Computed values

| compound | space group | theory | bulk modulus B_0 [GPa] |
|---|---|---|---|
| Pd2Cl5F3 | Cm, monoclinic | PET-MAD-S 1.6 (machine-learned potential) | 33 |
| BiSbAlS4I | Cm | SevenNet-l3i5+D3(BJ) (machine-learned potential) | 29 |
| NaLa2AgTe4 | P2/m | MACE-MPA-0 (machine-learned potential) | 30 |
| ordered VSi0.75Ge0.25S | I-42m, tetragonal | rVV10 | 132 |
| Cs2SiH6 | Fm-3m, cubic | GGA-PBEsol | 19 |
| ordered InSe0.5S0.5 | R3m, rhombohedral | PET-MAD-S 1.6+D3(BJ) (machine-learned potential) | 31 |
| ordered Ta0.5Nb3.5Al0.5Ga0.5Ge | P1, triclinic | PET-MAD-S 1.6 (machine-learned potential) | 163 |
| InAuO2 | R-3m, rhombohedral | GGA-PBEsol | 135 |
| ordered In0.6Al0.4P0.4Sb0.6 | R3m, rhombohedral | DFT-LDA | 58 |
| ordered Ga0.8Al0.2As | Imm2, orthorhombic | GFN1-xTB (tight binding) | 55 |
| Al3MoHf2 | R-3m, rhombohedral | PET-OMat-S (machine-learned potential) | 130 |
| ordered PtGeTe0.5S0.5 | P21, monoclinic | GGA-PBEsol | 136 |